DFT results

| formula | space group | system | method | remark | result |
|---|---|---|---|---|---|
| Li7TaO6 | R3, rhombohedral | tin substituting for lithium (site 1 of 3), 1/14 substitution | HSE06 | doubtful: it includes the strain energy of another functional's geometry | ΔE_sub 6.23 eV |
| SrRhGa3 | I4mm | (100) surface, 8.7 Å film | HSEsol | - | vacuum work function 3.39 eV |
| Y2MnSnO6 | R3, rhombohedral | neutral interstitial hydrogen, vs. pure elements, 40 atoms/cell | HSE06 | doubtful: it includes the strain energy of another functional's geometry | E_f 1.90 eV |
| CaNiSiGe2 | I4mm | - | r2SCAN | - | electronic DOS in a window of about ±0.2 eV centered on the Fermi energy 0.304 states/eV per atom |
| Ru4Rh3Ni | P-6m2, hexagonal | - | LDA | - | electronic DOS in a window of about ±0.4 eV centered on the Fermi energy 1.179 states/eV per atom |
| AuCuIn2Te4 | I-42m, tetragonal | lead substituting for gold, 1/5 substitution | r2SCAN | - | computed E_LUMO − E_HOMO 0.000 eV |
| Zr2Sb(100) | I4/mmm, tetragonal | thickness t = 8.2 Å | r²SCAN+SOC | doubtful: it includes the strain energy of another functional's geometry | surface energy per unit area 1.56 J m⁻² |
| Hf5Ru4Co(110) | P4/mmm, tetragonal | thickness t = 4.5 Å | HSE06 | - | computed energy band gap 0.00 eV |
| PtGaSi | F-43m, cubic | copper substituting for silicon, 1/8 substitution | r2SCAN | - | ΔE_sub 0.58 eV |
| Zr2In(001) | C2/m, monoclinic | thickness t = 20.7 Å | optB88-vdW | - | vacuum work function 3.93 eV |
| MgSc3In(110) | Cmcm, orthorhombic | thickness t = 9.1 Å | PBEsol | - | vacuum work function 3.37 eV |
| FeWO4Cl | P4/nmm, tetragonal | ultrathin sheet, 1L | rVV10 | not the ground state | ionization energy 7.65 eV |
| YHf2Zn6 | P6/mmm | neutral Y-on-Zn antisite, 27-atom cell | LDA | - | electronic DOS in a window of about ±0.4 eV centered on the Fermi energy 0.570 states/eV per atom |
| Nb2WCN2(11-20) | P-6m2, hexagonal | thickness t = 5.9 Å | PET-MAD-S 1.6 (machine-learned potential) | - | surface energy per unit area 2.90 J m⁻² |
| Co4W2Si3Ge | Amm2 | - | PBEsol | - | longitudinal sound speed in the polycrystalline material 5.717 km s⁻¹; transverse wave speed cT in a polycrystalline solid 2.717 km s⁻¹; θD from elastic constants 393.6 K |
| Ba3Lu2O6(101) | I4/mmm, tetragonal | thickness t = 4.2 Å | HSE06 | - | avg. NN distance rNN 2.232 Å; distance between the top and bottom atomic planes of the slab 3.591 Å; shortest interatomic contact 2.040 Å |
| HfTeSe4 | P2/m, monoclinic | ultrathin sheet, 1L | vdW-DF2 | - | computed direct band gap 1.041 eV |
| LuSi2NbO8 | I-4, tetragonal | neutral silicon vacancy (site 1 of 2), 60 atoms per supercell | WC | - | computed E_LUMO − E_HOMO 0.562 eV |
| MoIr2 | Pnma | (100) surface, 7.1 Å film | GAM | doubtful: it includes the strain energy of another functional's geometry | surface energy per unit area 3.11 J m⁻² |
| BaSrScBiO6 | R3, rhombohedral | - | r2SCAN | doubtful: the cell and its end members may not have kept one structure | energy relative to the composition-weighted average of Ba2ScBiO6 and Sr2ScBiO6 in their R-3 forms 12.40 meV/atom |
| Ba4Au3(0001) | R-3m, rhombohedral | thickness t = 9.1 Å | HSE06 | - | computed energy band gap 0.00 eV |
| Ca2ScO3 | Immm | - | MACE-MPA-0 (machine-learned potential) | - | heat of formation -2.99 eV/atom |
| Mg2Cd3STe4(010) | Cm, monoclinic | thickness t = 9.0 Å | r2SCAN | - | CBM depth below vacuum 3.52 eV |
| Hf2Ta2C3(11-20) | R3m, rhombohedral | thickness t = 8.0 Å | r²SCAN+SOC | - | vacuum work function 3.48 eV |
| KNa2VO4 | - | (100)-oriented film, about 14 Å thick, orientation given in the ordered crystal's axes, with sulfur in place of the outermost oxygen | HSE12 | - | computed direct band gap 3.560 eV |
| Mg2NiAl3 | P63/mmc, hexagonal | neutral magnesium vacancy, vs. pure elements, 36 atoms/cell | HSE06 | doubtful: it includes the strain energy of another functional's geometry | E_f 1.39 eV |
| Mg2SeI2 | - | ultrathin sheet | r2SCAN | - | CBM depth below vacuum 3.25 eV |
| KAgC2(110) | P4/mmm, tetragonal | thickness t = 12.0 Å | r²SCAN+rVV10 | - | computed direct band gap 2.632 eV |
| delta-NbNi3 | - | - | HSE06 | - | electronic DOS in a window of about ±0.2 eV centered on the Fermi energy 0.416 states/eV per atom |
| Pd4NiAl5 | P4/mmm, tetragonal | indium substituting for aluminum (site 1 of 3), 1/20 substitution | PBEsol | - | electronic DOS in a window of about ±0.4 eV centered on the Fermi energy 0.348 states/eV per atom |
| MnPt6Ni5 | P2/m | (001) surface, 19.4 Å film | HISS | doubtful: the cells may be in different spin or electronic states, so their differences needn't come from the stated change | magnetization M 0.99 μB per atom |
| α-Ta2C | P-3m1 | Sn substituting for Ta, 1 in 18 | HSE06 | - | ΔE_sub 3.80 eV |